Calculated properties

HSE06 gives a germanium atom occupying a silicon lattice site (Ge_Si) in yttrium rhenium silicide (YRe₄Si₂) (space group #136) (site fraction 1/8) a density of states within about 0.4 eV of the Fermi level of 0.341 states/eV per atom.
PBEsol gives NdRu₂CP (space group #63) a density of states within about 0.4 eV of the Fermi level of 1.417 states/eV per atom, a spin polarisation near the Fermi level of 70.03 % and a largest spin moment on one atom of 2.922 μB.